DFT results

Task: estimate the r²SCAN result for As_Si–H_i in 4H-carborundum (quasi-cubic (k) Si site, total magnetic moment 0 μB for q = +2 and 1 μB for q = +1, metastable configuration for q = +2) (remark: one charge is never the lowest (negative U); the pair isn't bound at some charges; one vibration describes it poorly; such values missed their lab check).
Answer: dimensionless Huang–Rhys coupling constant S for the defect relaxing in charge state +2 from its charge +1 geometry 8.2, effective phonon frequency ħΩ for charge state +2 in the +2/+1 configuration coordinate diagram 154 meV and effective phonon frequency ħΩ for charge state +1 in the +2/+1 configuration coordinate diagram 147 meV

Q: What does HISS give for the Cl_P defect in 3C-gallium monophosphide (spin-polarized, total moment 1 μB at charge state +1 and 0 μB at charge state 0) (remark: one charge is never the lowest (negative U); one vibration describes it poorly; such values missed their lab check)?
A: The dimensionless Huang–Rhys coupling constant S for the defect relaxing in charge state +1 from its charge 0 geometry is 110, the effective phonon frequency ħΩ for charge state +1 in the +1/0 configuration coordinate diagram is 14 meV, the dimensionless Huang–Rhys coupling constant S for the defect relaxing in charge state 0 from its charge +1 geometry is 27 and the effective phonon frequency ħΩ for charge state 0 in the +1/0 configuration coordinate diagram is 19 meV.

Task: estimate the HISS result for B_Si–V_N in beta-trisilicon tetranitride (N site, CN = 3 (Si), d_avg = 1.73 Å, M = 1 μB (q = -1), 0 μB (q = -2)) (remark: one charge is never the lowest (negative U); the pair isn't bound at some charges; one vibration describes it poorly; such values missed their lab check).
Answer: dimensionless Huang–Rhys coupling constant S for the defect relaxing in charge state -1 from its charge -2 geometry 46, effective phonon frequency ħΩ for charge state -1 in the -1/-2 configuration coordinate diagram 45 meV, dimensionless Huang–Rhys coupling constant S for the defect relaxing in charge state -2 from its charge -1 geometry 34, effective phonon frequency ħΩ for charge state -2 in the -1/-2 configuration coordinate diagram 53 meV and emission bandwidth at 0 K for hole capture by a center of charge -2 0.59 eV

Q: What does r²SCAN give for In on Si's site next to interstitial O in diamond cubic Si (space group Fd-3m) (net spin 1 μB at charge 0 and 0 μB at charge -1) (remark: the pair isn't bound at some charges; one vibration describes it poorly; from an extrapolated curve; such values missed their lab check)?
A: The dimensionless Huang–Rhys coupling constant S for the defect relaxing in charge state 0 from its charge -1 geometry is 7.9.

Task: estimate the r²SCAN result for interstitial H in zinc-blende ZnS (space group F-43m) (net spin 0 μB at charge +1 and 1 μB at charge 0) (remark: a lower electronic state was found; one charge is never the lowest (negative U); one vibration describes it poorly; from an extrapolated curve; such values missed their lab check).
Answer: dimensionless Huang–Rhys coupling constant S for the defect relaxing in charge state 0 from its charge +1 geometry 59

Task: estimate the HISS result for Zr_Si–O_i in α-quartz silicon(IV) oxide (space group P3221, #154) (spin-polarized, total moment 1 μB at charge state +1 and 0 μB at charge state 0) (remark: it has rearranged away from the named sites; one vibration describes it poorly; such values missed their lab check).
Answer: dimensionless Huang–Rhys coupling constant S for the defect relaxing in charge state +1 from its charge 0 geometry 75, effective phonon frequency ħΩ for charge state +1 in the +1/0 configuration coordinate diagram 25 meV, dimensionless Huang–Rhys coupling constant S for the defect relaxing in charge state 0 from its charge +1 geometry 110, effective phonon frequency ħΩ for charge state 0 in the +1/0 configuration coordinate diagram 26 meV and spectral width of the emission at T = 0 K (e⁻ capture, initial q = +1) 0.51 eV

Q: What does DD-r2SCAN give for the P_O defect in beta-gallium sesquioxide (O site surrounded by 3 Ga atoms averaging 1.91 Å away, m_tot(q = +3) = 0 μB, m_tot(q = +2) = 1 μB, q = +3 not in its ground-state configuration) (remark: it has rearranged away from the named sites; a lower electronic state was found; one charge is never the lowest (negative U); one vibration describes it poorly; from an extrapolated curve; such values missed their lab check)?
A: The dimensionless Huang–Rhys coupling constant S for the defect relaxing in charge state +2 from its charge +3 geometry is 57.

Q: What does r²SCAN give for interstitial F in CaF2 (space group Fm-3m) (net spin 0 μB at charge +1 and 1 μB at charge 0) (remark: the spin is unsure; may be a broken-symmetry spin state; one vibration describes it poorly; one charge would lose its carrier to a band; such values missed their lab check)?
A: The dimensionless Huang–Rhys coupling constant S for the defect relaxing in charge state +1 from its charge 0 geometry is 14, the effective phonon frequency ħΩ for charge state +1 in the +1/0 configuration coordinate diagram is 22 meV, the dimensionless Huang–Rhys coupling constant S for the defect relaxing in charge state 0 from its charge +1 geometry is 85 and the effective phonon frequency ħΩ for charge state 0 in the +1/0 configuration coordinate diagram is 24 meV.

Task: estimate the r²SCAN result for P_N–V_Ga in wurtzite gallium mononitride (space group P63mc, #186) (spin-polarized, total moment 1 μB at charge state 0 and 0 μB at charge state -1) (remark: the same atoms are lower as another defect; it has rearranged away from the named sites; one charge would lose its carrier to a band; one vibration describes it poorly; from an extrapolated curve; such values missed their lab check).
Answer: dimensionless Huang–Rhys coupling constant S for the defect relaxing in charge state -1 from its charge 0 geometry 85

Task: estimate the r²SCAN result for Zn on Hf's site in HfZrO4 (space group Pc) (net spin 0 μB at charge 0 and 1 μB at charge -1) (remark: one charge is never the lowest (negative U); one vibration describes it poorly; from an extrapolated curve; such values missed their lab check).
Answer: dimensionless Huang–Rhys coupling constant S for the defect relaxing in charge state 0 from its charge -1 geometry 26 and dimensionless Huang–Rhys coupling constant S for the defect relaxing in charge state -1 from its charge 0 geometry 140

Q: What does HISS give for Al on Ga's site next to a vacancy of Ga in InGaZnO4 (space group P2/m) (with its cations ordered, net spin 0 μB at charge -1 and 1 μB at charge -2, in a metastable form at charge -1) (remark: one charge is never the lowest (negative U); a lower electronic state was found; one vibration describes it poorly; from an extrapolated curve; such values missed their lab check)?
A: The dimensionless Huang–Rhys coupling constant S for the defect relaxing in charge state -2 from its charge -1 geometry is 140.

Task: estimate the r²SCAN result for the Se_O defect in bixbyite diindium trioxide (spin-polarized, total moment 0 μB at charge state +6 and 1 μB at charge state +5) (remark: it has rearranged away from the named sites; one charge is never the lowest (negative U); an unsure charge correction; one vibration describes it poorly; from an extrapolated curve; such values missed their lab check).
Answer: dimensionless Huang–Rhys coupling constant S for the defect relaxing in charge state +6 from its charge +5 geometry 36 and dimensionless Huang–Rhys coupling constant S for the defect relaxing in charge state +5 from its charge +6 geometry 56